TiTaMo2Ge2 (P4mm)
functional: r²SCAN
crystal density: 9.741 g/cc
mean nearest-neighbour distance: 2.610 angstrom
cell length a: 3.696 angstrom
c-axis length: 7.061 angstrom
average distance from the Mo site to its 8 nearest neighbors: 2.661 angstrom

CaMgCdSb2 (Cm)
functional: GGA-PBEsol
crystal density: 5.019 g/cc
mean nearest-neighbour distance: 2.926 angstrom
mean Mg–neighbor distance (4 nearest neighbors): 2.874 angstrom
mean Cd–neighbor distance (4 nearest neighbors): 2.874 angstrom

Sr3Fe2PbO9 (P-3m1)
functional: r²SCAN
crystal density: 6.452 g/cc
mean nearest-neighbour distance: 2.085 angstrom
cell length a: 5.585 angstrom

CsZn4P2As (P4/mmm)
functional: r²SCAN
crystal density: 4.986 g/cc
mean nearest-neighbour distance: 2.599 angstrom
cell length a: 4.094 angstrom
c-axis length: 10.56 angstrom
average distance from the Zn site to its 8 nearest neighbors: 2.706 angstrom